Simulation summary

compound  system  theory  remark  mean effective coordination number (ECoN) of Ca  avg. bond length (Ca) [angstrom]  average Bader charge of Ca [e]  min. V_O–Ca spacing [angstrom]  average change in the vectors between bonded atoms far from any dopant [angstrom]
vacuum-separated ZrO₂ (1̄11) slab containing 6 cation layers and constructed from the monoclinic structure (space group P21/c)  bare slab, 1 Ca_Zr + 1 V_O per 44 Å² cell, Ca in the topmost cation layer  r²SCAN+rVV10  not checked against measurements  4.9  2.307  1.61  2.09  0.01